{"formula": "OH-terminated amorphous TiO2 (4.1 OH nm⁻²)", "case": "reaction [C4H9S]* + Ru(EtCp)2 → EtCp* + [C4H9S]Ru(EtCp) (Ru(EtCp)2 = bis(ethylcyclopentadienyl)ruthenium) at a full inhibitor layer of butanethiol (bound by BuSH + OH* → C4H9S* + H2O; 2.7 per nm²), less one molecule per cell,, 1.46 nm² supercell, gas pressure 10 Pa", "xc": "transition-state theory on r2SCAN+rVV10", "remark": "not checked against measurements; a higher saddle may lie on the way; from a constrained structure, not a true saddle; one patch of a glass that a learned potential made; the constraint may raise the top; the products lie above the transition state; with estimated vibrations", "log10 of the net rate per site in s⁻¹, ignoring competing reactions (150 °C)": -17.2, "log10 of the net rate per site in s⁻¹, ignoring competing reactions (250 °C)": -14.2, "log10 of the net rate per site in s⁻¹, ignoring competing reactions (350 °C)": -12.2}
{"formula": "OH-terminated amorphous SiO2 (4.1 OH nm⁻²)", "case": "reaction O-H* + Ge2H6 → O-GeH3* + GeH4, lateral cell area: 1.45 nm²", "xc": "ωB97M-V//r2SCAN+rVV10", "remark": "r2SCAN+rVV10 missed its lab check on barriers; one patch of a glass that a learned potential made; the slab has a lower form", "activation barrier (from the adsorbed state) [eV]": 2.26, "transition-state energy (relative to the separated reactants) [eV]": 1.68}
{"formula": "the reaction SiHN(C(CH3)(NCH3))(CH3)* → Me-amd* + SiH* on Si-terminated IrSi(011) (axes b < a < c)", "case": "Me-amd: N,N'-dimethylacetamidinate", "xc": "optB88-vdW//rev-vdW-DF2", "remark": "the same calculation in rev-vdW-DF2 missed its lab check; the saddle has no imaginary mode on a rigid slab", "activation barrier from the adsorbed reactant [eV]": 0.88}
{"formula": "Ti in place of one Si atom in the top plane of the Si-terminated tetragonal MoSi2(112) surface", "xc": "RPBE on rescaled rev-vdW-DF2 geometries", "remark": "the same calculation in rev-vdW-DF2 missed its lab check on pure metals", "substitution energy (Ti taken from solid Ti, Si returned to solid Si) [eV]": -0.04, "segregation energy (from the like site 4.4 Å deep, negative if this site is favored) [eV]": -0.66}